DFT results

compound, space group, system, method, result
ordered W₀.₅Mo₀.₅Se₂, No. 160, carriers: holes, HSE06, min[E_VB1(k) − E_VB2(k)] for the top two valence bands near the VBM (HSE06) 0.41 eV; in-plane averaged m_h* at the HSE06 level 0.65 m_e
Tl₄Sn₃O₈, No. 164, carriers: holes, HSE06, min[E_VB1(k) − E_VB2(k)] for the top two valence bands near the VBM (HSE06) 0.76 eV